Computed values

compound & space group & case & theory & remark & result \\
\hline
aluminium & No. 139 & Ru$_{\mathrm{Al}}$ center, 6.25% Ru-doped & HISS & - & density of states within about 0.4 eV of the Fermi energy 0.363 states/eV per atom \\
AgS$_6$Ti$_3$ & No. 163 & P$_{\mathrm{S}}$ center, 1/24 substitution & HSE06 & - & density of states within about 0.4 eV of the Fermi energy 0.280 states/eV per atom \\
Co$_{11}$Ir$_3$ & No. 187 & Au$_{\mathrm{Co}}$ center (site 5 of 6), 2.27% Au-doped & r²SCAN & - & density of states within about 0.4 eV of the Fermi energy 0.863 states/eV per atom; DOS spin polarization near E$_F$ -47.91 %; max. atomic spin moment m$_s$ 1.999 μB \\
CN$_7$Ti$_7$V & No. 160 & As$_{\mathrm{N}}$ center (site 5 of 7), 14.3% As-doped & HISS & - & density of states within about 0.4 eV of the Fermi energy 0.366 states/eV per atom \\
Al$_3$Cu$_2$Ir$_2$Ru$_3$ & No. 2 & V$_{\mathrm{Ru}}^{0}$ center (14-fold site), 30-site supercell & HSE06 & - & density of states within about 0.4 eV of the Fermi energy 0.522 states/eV per atom \\
GaIr$_4$Y$_4$ & No. 12 & Ir$_{\mathrm{i}}^{0}$ center, 27-site supercell & TM & - & density of states within about 0.4 eV of the Fermi energy 0.575 states/eV per atom \\
NiFe & P63/mmc & Cu substituting for Ni, 1 in 18 & r²SCAN & - & density of states within about 0.4 eV of the Fermi energy 0.910 states/eV per atom; DOS spin polarization near E$_F$ -67.12 %; net spin magnetic moment per cell 62.44 μB; max. atomic spin moment m$_s$ 2.891 μB \\
NiAl2O4 & I41/amd & - & r²SCAN & doubtful: this method may have relaxed the cell to another structure than the given one & density of states within about 0.4 eV of the Fermi energy 0.125 states/eV per atom; max. atomic spin moment m$_s$ 1.642 μB \\
Pd$_2$Pt$_5$Sc & No. 139 & Pt$_{\mathrm{Pd}}^{0}$ center, 32-site supercell & PBEsol & doubtful: it relaxed to a cell whose proportions differ from the given one's by over 8% & density of states within about 0.4 eV of the Fermi energy 0.889 states/eV per atom \\
C$_{27}$La$_2$Nb$_{25}$ & No. 139 & middle dopant–dopant configuration & r²SCAN & - & density of states within about 0.4 eV of the Fermi energy 0.366 states/eV per atom \\
FeIr$_3$ & No. 221 & - & r2SCAN+rVV10 & - & density of states within about 0.4 eV of the Fermi energy 0.861 states/eV per atom; DOS spin polarization near E$_F$ 23.60 %; max. atomic spin moment m$_s$ 3.275 μB \\
Cu$_6$NiW & No. 123 & - & r²SCAN & doubtful & density of states within about 0.4 eV of the Fermi energy 0.883 states/eV per atom \\
C$_8$Ta$_5$Ti$_3$ & No. 21 & - & HSE06 & - & density of states within about 0.4 eV of the Fermi energy 0.236 states/eV per atom \\
Ga$_2$NbV$_2$ & No. 12 & Vac$_{\mathrm{V}}^{0}$ center, 30-site supercell & r²SCAN & - & density of states within about 0.4 eV of the Fermi energy 0.650 states/eV per atom \\
trigonal Nb₄MoCN₄ & P3m1 & neutral Nb vacancy defect (VNb) (site 1 of 4), 40-atom cell & r²SCAN & - & density of states within about 0.4 eV of the Fermi energy 0.176 states/eV per atom \\
C$_3$Ge$_2$Si$_3$ & No. 6 & In$_{\mathrm{Ge}}$ center (site 2 of 2), 1/8 substitution & PBEsol & - & density of states within about 0.4 eV of the Fermi energy 0.126 states/eV per atom \\
AlFe$_2$Pt$_3$ & No. 65 & Al$_{\mathrm{Fe}}^{0}$ center (site 1 of 3), 36-site supercell & mBEEF & - & density of states within about 0.4 eV of the Fermi energy 0.450 states/eV per atom; DOS spin polarization near E$_F$ -44.76 %; net spin magnetic moment per cell 37.59 μB; max. atomic spin moment m$_s$ 3.220 μB \\
Ag$_{15}$In$_4$Sn & No. 123 & V$_{\mathrm{In}}^{0}$ center (site 1 of 2), 40-site supercell & LDA & - & density of states within about 0.4 eV of the Fermi energy 0.303 states/eV per atom \\
TaW3S4Se4 & Pm & Sb substituting for W (site 3 of 3), 1 in 6 & r2SCAN+rVV10 & - & density of states within about 0.4 eV of the Fermi energy 0.353 states/eV per atom \\
TaNbN2 & P-3m1 & O substituting for N (next to 6 Ta), 16.7% O & rSCAN & - & density of states within about 0.4 eV of the Fermi energy 0.335 states/eV per atom \\
HfMo$_2$N$_4$Ti & No. 12 & V$_{\mathrm{Hf}}^{0}$ center, 32-site supercell & r²SCAN & - & density of states within about 0.4 eV of the Fermi energy 0.463 states/eV per atom \\
O$_{10}$Os$_3$P$_2$Ru & No. 12 & - & PBEsol & - & density of states within about 0.4 eV of the Fermi energy 0.169 states/eV per atom; mixing enthalpy with respect to I41/amd Os$_2$PO$_5$ and I41/amd Ru$_2$PO$_5$ -4.402 meV/atom \\
Ir$_3$La$_2$Mn & No. 166 & Ru$_{\mathrm{Ir}}$ center, 1/12 substitution & HSE06 & - & density of states within about 0.4 eV of the Fermi energy 0.490 states/eV per atom; DOS spin polarization near E$_F$ 3.82 %; net spin magnetic moment per cell 15.45 μB; max. atomic spin moment m$_s$ 4.144 μB \\
Y5Ga2Sn & Fmmm & neutral Sn-on-Ga antisite, 32-atom cell & r2SCAN+D3(BJ)+SOC & - & density of states within about 0.4 eV of the Fermi energy 0.892 states/eV per atom \\
BFe$_2$Ni & No. 62 & - & r2SCAN-L & - & density of states within about 0.4 eV of the Fermi energy 0.703 states/eV per atom; DOS spin polarization near E$_F$ -34.72 %; max. atomic spin moment m$_s$ 2.134 μB \\
LaMgNi$_2$Si$_2$ & No. 12 & Co$_{\mathrm{Ni}}$ center, 1/8 substitution & PBEsol & - & density of states within about 0.4 eV of the Fermi energy 0.615 states/eV per atom \\
Ag$_{11}$Sr$_3$ & No. 12 & Ca$_{\mathrm{Sr}}$ center (16-fold site), 1/6 substitution & HSE12s & - & density of states within about 0.4 eV of the Fermi energy 0.308 states/eV per atom \\
HfZr2Pd4As4 & P1 & neutral Zr interstitial, 33-atom cell & r2SCAN+SOC & - & density of states within about 0.4 eV of the Fermi energy 0.384 states/eV per atom \\
CaMg$_4$Rh & No. 51 & Ag$_{\mathrm{Mg}}$ center (6-fold site), 1/16 substitution & rVV10 & - & density of states within about 0.4 eV of the Fermi energy 0.515 states/eV per atom \\
N$_2$Ti$_4$Zr & No. 166 & Fe$_{\mathrm{Ti}}$ center (site 2 of 2), 1/16 substitution & r2SCAN+rVV10 & - & density of states within about 0.4 eV of the Fermi energy 0.764 states/eV per atom; DOS spin polarization near E$_F$ 3.08 %; net spin magnetic moment per cell 0.830 μB; max. atomic spin moment m$_s$ 2.886 μB \\
Ca$_3$Cu$_2$ & No. 127 & Na$_{\mathrm{Ca}}$ center (6-fold site), 1/18 substitution & HISS & - & density of states within about 0.4 eV of the Fermi energy 0.526 states/eV per atom \\
Al$_5$Co$_6$Ti & No. 65 & Al$_{\mathrm{Co}}^{0}$ center (next to 7 Al and 1 Ti), 36-site supercell & HSE06 & doubtful: the cells may be in different spin or electronic states, so their differences needn't come from the stated change & density of states within about 0.4 eV of the Fermi energy 0.260 states/eV per atom \\